Calculated properties

At the TASK level, interstitial H near the interface of SiO2 on Si0.75Ge0.25(110) strained to Si (1.3 Å into the amorphous SiO2 from interface 1, bonded to 1 O at charge +1, bonded to 1 Si at charge -1) (remark: one site in one model; shallow levels aren't counted; its rebonding leaves an atom further out short of a bond) shows a stable defect charge at E_F − E_V = 0, with E_V that of Si0.75Ge0.25 of 0.00 e and a stable charge state for the Fermi level at the Si0.75Ge0.25 conduction band minimum of -1 e. According to HISS, a Si vacancy near the interface of HfO2/SiO2 on Si0.75Ge0.25(001) strained in-plane to Si (4.5 Å into the Si0.75Ge0.25 from interface 4, the lower (001) face of Si0.75Ge0.25 against SiO2, at a site bonded to 1 Ge + 3 Si) (remark: one site in one model; shallow levels aren't counted; includes a wider rearrangement of the stack) has a stable defect charge at E_F − E_V = 0, with E_V that of Si0.75Ge0.25 of 1 e and a stable charge state for the Fermi level at the Si0.75Ge0.25 conduction band minimum of -2 e.